Computed values

formula	space group	system	theory	result	lab value
Ba3Dy2O5Cl2	I4/mmm, tetragonal	-	r2SCAN	density 6.05 g/cm³; energy above competing phases -10 meV/atom	-
KSrVO4 (potassium strontium orthovanadate)	Pnma, orthorhombic	-	r2SCAN	net moment 0.00 μB/atom	-
AlSnTaO6	P42nm, tetragonal	-	r²SCAN+rVV10	volume 10.8 Å³/atom	-
La2MgSn2	P4/mbm	-	r2SCAN	density 5.90 g/cm³; energy above competing phases -3 meV/atom; cohesive energy 4.02 eV/atom; states at Fermi level 0.43 per eV per atom	-
CsPbZrF7	Cmc21, orthorhombic	-	r2SCAN	volume 18.9 Å³/atom	-
LuCu2Si2	I4/mmm, tetragonal	-	PBE	theoretical band gap 0.00 eV	band gap = 0 eV (a metal, no gap)
SrAuSi	I-4m2, tetragonal	(112) surface	r2SCAN	surface energy 0.68 J/m2	-
Ca3PBrCl2	P4/mmm, tetragonal	-	PBEsol	energy of formation -1.98 eV/atom	-
12 µm of 2H-GaN, doped to 5e15 cm⁻³	-	-	PBE bands corrected to HSE06 with PBE electron-phonon scattering, in energy-diffusion and device equations	breakdown voltage 1620 V	-
F-terminated diamond (111) under +2% strain	-	-	r²SCAN	ionisation potential 7.99 eV; electron affinity 3.74 eV	-
ZrCuSiP	P4/nmm, tetragonal	(001) surface	r2SCAN	adsorption energy of whole NH3 in r2SCAN -0.66 eV	-
ZrIr4PtAl2	P4/mmm, tetragonal	(111) surface	r2SCAN	surface energy 2.59 J/m2	-
monoclinic Cu2SiS3	-	-	r2SCAN	volume 17.4 Å³/atom	-
CeAuSb	P63/mmc, hexagonal	-	r²SCAN+rVV10	density 9.84 g/cm³; energy above competing phases 104 meV/atom; cohesive energy 4.56 eV/atom; states at Fermi level 0.82 per eV per atom	-
Y2O2S (diyttrium dioxide sulfide)	P63/mmc, hexagonal	-	r2SCAN	density 4.86 g/cm³; cohesive energy 6.88 eV/atom	Y2O2S (P-3m1): density = 4.86 g/cm³
LaInO3	Imma	-	r2SCAN	density 7.09 g/cm³; cohesive energy 5.74 eV/atom	-